Sc5Au4In in #123, (110) slab, film thickness 9.5 Å; HISS; E_vac − EF: 3.9 eV
CsLaTe2 in #166, (11-20) slab, film thickness 9.4 Å; HSEsol; computed electronic band gap: 2.4 eV
2H-ScCuO2 in #194, Hf_Sc center, 1 of 8 replaced; SOGGA; ΔE_sub: 1.5 eV
CeRh2Ge2 in I4/mmm, (100) surface, 6.2 Å film; LDA+SOC; near-Fermi-level density of states (DOS, window half-width ≈ 0.2 eV): 2.360 states/eV per atom; largest atomic spin magnetic moment: 0.746 μ_B; maximum on-site orbital magnetic moment (absolute value): 0.974 μ_B
Na2PdNiO4 in P2/m; DFT-HSE06; near-Fermi-level density of states (DOS, window half-width ≈ 0.4 eV): 0.000 states/eV per atom; largest atomic spin magnetic moment: 1.729 μ_B
Na2HSI in #11, P_S center, 1 of 8 replaced; GAM; total spin magnetic moment of the cell: 1.002 μ_B
VSnS4 in Pmn21, sheet, 2 layers; HISS; net magnetization: 0.2 μ_B/atom
Pt2PdAu9 in #123, Cu_Au center (site 2 of 4), 1 of 18 replaced; DFT-r2SCAN; lattice parameter a: 4.059 Å; c lattice constant: 12.13 Å; avg. dopant–NN distance (12 neighbors): 2.828 Å; volumetric strain based on volume per atom: -1.254 %